Simulation summary

Crystal	Symmetry	Functional	Energy of mixing from TiCl4 and TiBr4 in the C2/c structure [meV/atom]
TiBr2Cl2	C2	PBE+D3(BJ)	2.924